formula, system, method, remark, "bulk energy difference ΔE, parent phase minus monoclinic (P21/c) phase [meV per cation]"
unsupported 8-cation-layer (011) slab cleaved from ferroelectric o-ZrO2 (Pca21), "c as the polar axis, uptake of 1 HCl per surface in a 38 Å² cell", one-shot HSE06 on r²SCAN+rVV10 orbitals and geometries, not checked against measurements, 62.4
unsupported 4-cation-layer (010) slab cleaved from ferroelectric o-Hf0.5Zr0.5O2 (Pca21), "polarization along c, alternating Hf and Zr planes, 2 O per 27 Å² cell on each surface replaced by 2 F each", one-shot HSE06 on r²SCAN+rVV10 orbitals and geometries, not checked against measurements, 66.1
"freestanding HfO2 membrane with (111) faces and 3 cation layers, derived from the centrosymmetric Pbcn polymorph", "indices in the a, b, c = 4.9, 5.7, 5.2 Å setting, adsorbate-free", LDA on r²SCAN+rVV10 geometries, not checked against measurements, 184.9